Formula & Space group & Case & Theory & Remark & Result \\
\hline
wurtzite gallium nitride & P6_3mc & Mo at the Ga position (Mo_Ga), spin magnetic moments of 1 and 2 μB in charge states +2 and +1, respectively & DD-r²SCAN & - & mass-weighted displacement ΔQ between the charge states (+2/+1) 1.14 amu^½ Å; largest displacement of an atom between the charge states (+2/+1) 0.08 Å \\
β-silicon nitride & P6_3/m & Ge at the Si position (Ge_Si), spin magnetic moments of 1 and 0 μB in charge states -1 and -2, respectively & HISS & one charge is never the lowest (negative U); it has rearranged away from the named sites & mass-weighted displacement ΔQ between the charge states (-1/-2) 13.70 amu^½ Å; largest displacement of an atom between the charge states (-1/-2) 1.55 Å \\
monoclinic hafnium oxide & P2_1/c & Ru at the Hf position (Ru_Hf), spin-polarized, total moment 1 μB at charge state -3 and 0 μB at charge state -4, not the lowest-energy structure but a metastable one at charge state -3 & HISS & one charge is never the lowest (negative U) & mass-weighted displacement ΔQ between the charge states (-3/-4) 9.31 amu^½ Å; largest displacement of an atom between the charge states (-3/-4) 0.95 Å \\
α-alumina & R-3c & C at an interstitial site (C_i), spin-polarized, total moment 1 μB at charge state +1 and 0 μB at charge state 0, not the lowest-energy structure but a metastable one at charge state +1 & HISS & one charge is never the lowest (negative U) & mass-weighted displacement ΔQ between the charge states (+1/0) 1.34 amu^½ Å; largest displacement of an atom between the charge states (+1/0) 0.10 Å \\
low quartz (silica) & - & Au at an interstitial site (Au_i), spin-polarized, total moment 1 μB at charge state 0 and 0 μB at charge state -1, not the lowest-energy structure but a metastable one at charge state 0 & HISS & one charge is never the lowest (negative U) & mass-weighted displacement ΔQ between the charge states (0/-1) 3.16 amu^½ Å; largest displacement of an atom between the charge states (0/-1) 0.24 Å \\
4H-SiC & P63mc & vacancy of C next to a vacancy of C, on the quasi-cubic site of C and the quasi-cubic site of C, net spin 1 μB at charge +1 and 0 μB at charge 0 & DFT (r2SCAN) & - & mass-weighted displacement ΔQ between the charge states (+1/0) 1.24 amu^½ Å; largest displacement of an atom between the charge states (+1/0) 0.18 Å \\
c-silicon & - & Ag–H defect pair (Ag_Si–H_i), spin magnetic moments of 1 and 2 μB in charge states +1 and 0, respectively & hybrid DFT (HSE06) & the spin is unsure & mass-weighted displacement ΔQ between the charge states (+1/0) 2.17 amu^½ Å; largest displacement of an atom between the charge states (+1/0) 0.15 Å \\
β-gallium oxide & - & W at the Ga position (W_Ga), Ga site surrounded by 6 O atoms averaging 2.00 Å away, m_tot(q = +2) = 1 μB, m_tot(q = +1) = 2 μB & DFT (r2SCAN) & - & mass-weighted displacement ΔQ between the charge states (+2/+1) 1.67 amu^½ Å; largest displacement of an atom between the charge states (+2/+1) 0.12 Å \\
interstitial O near the interface of amorphous Al2O3 on amorphous InGaZn4O7 & - & 7.0 Å into the amorphous InGaZn4O7 from interface 2, bonded to 1 In + 3 Zn at charge +2, bonded to 1 Ga + 2 In + 1 Zn at charge -2 & hybrid DFT (HSE06) & one site in one model; the glass itself may hold the carrier; the defect moves or rebonds away from this site; this method missed its lab check; includes rebonding & mass-weighted displacement ΔQ between the charge states (+2/+1) 9.8 amu^½ Å \\
IGZO & P2/m & Ga-site vacancy (V_Ga), cation-ordered structure, total magnetic moment 1 μB for q = -2 and 0 μB for q = -3 & DD-r²SCAN & one charge is never the lowest (negative U); the same atoms are lower as another defect & mass-weighted displacement ΔQ between the charge states (-2/-3) 3.62 amu^½ Å; largest displacement of an atom between the charge states (-2/-3) 0.19 Å \\
hexagonal La2O3 & P-3m1 & vacancy of La, net spin 1 μB at charge 0 and 0 μB at charge -1, in a metastable form at charge -1 & HISS & the same atoms are lower as another defect & mass-weighted displacement ΔQ between the charge states (0/-1) 3.68 amu^½ Å; largest displacement of an atom between the charge states (0/-1) 0.25 Å \\
HZO & Pc & Y at the Hf position (Y_Hf), spin-polarized, total moment 2 μB at charge state +1 and 1 μB at charge state 0, not the lowest-energy structure but a metastable one at charge state 0 & DFT (r2SCAN) & the same atoms are lower as another defect; one charge would lose its carrier to a band & mass-weighted displacement ΔQ between the charge states (+1/0) 2.54 amu^½ Å; largest displacement of an atom between the charge states (+1/0) 0.13 Å \\